Calculated properties

trigonal Ga3Al5As8 (gallium aluminum arsenide) (space group P3m1) | DFT (PBE) | cell length a: 4.049 Å | lattice parameter c: 26.63 Å
WMoS4 (space group Pmmn), sheet, 1 layer | PBE+D3(BJ) | mean NN distance: 2.405 Å | thickness d from the bottommost to the topmost atom: 3.145 Å | cell length a: 3.156 Å | b lattice parameter: 5.467 Å
tetragonal CeFeSi (cerium iron silicide) (space group P4/nmm) | DFT (PBE) | cell length a: 4.044 Å | lattice parameter c: 6.688 Å | mass per unit volume: 6.805 g/cm^3 | mean NN distance: 2.528 Å | minimum distance between any two atoms: 2.342 Å [experimental value: a = 4.062, c = 6.752 Å (tetragonal, X-ray diffraction)]
Ba2CuScO4 (space group P4/mmm), neutral Cu vacancy, 32-atom cell, from the pure elements | DFT (PBEsol) | energy of formation: 2.02 eV